Simulation summary

Crystal & Symmetry & Method & Remark & Result \\
\hline
BaLa₂O₄ & Cmcm & HSE06 hybrid DFT & without LO-TO splitting & top zone-centre optical mode 520 cm^-1 \\
RuPdGa₂ & Fm3̄m & r2SCAN meta-GGA & - & DOS within ~0.2 eV of EF 0.410 states/eV per atom; avg. Fermi velocity vF 4.979 10⁵ m/s; isotropically averaged Drude plasma energy 5.330 eV; orientation-averaged ρλ product 12.52 10⁻¹⁶ Ω m² \\
IrCo₂GeSi₂ & P4mm & r2SCAN meta-GGA & - & mass density 10.22 g/cm³; mean NN distance 2.418 Å; lattice parameter a 2.826 Å; c lattice constant 8.926 Å; average of the 14 shortest interatomic distances from the Ir site 2.765 Å \\
MgPt₃Ag₂ & P3̄m1 & DFT (PBEsol) & - & DOS within ~0.2 eV of EF 0.289 states/eV per atom; c11 270.4 GPa; c12 140.3 GPa; c13 100.8 GPa; c33 306.6 GPa; c44 31.17 GPa \\
Zn5CdS2Se4 & P1 & Stillinger-Weber (force field) & - & lowest optical phonon frequency at Γ (imaginary shown as negative) 82.81 cm^-1 \\
Rb₂Li₂MgZnSe₄ & C222 & DFT (PBEsol) & - & V/N 24.6 Å^3/atom \\
MgIn₄GaO₈ & R3m & DFT (PBEsol) & - & theoretical bandgap 0.00 eV \\
SrCuInS₃ & Cmcm & r2SCAN meta-GGA & doubtful & harmonic average of the effective mass of holes over crystal directions 1.051 m_e \\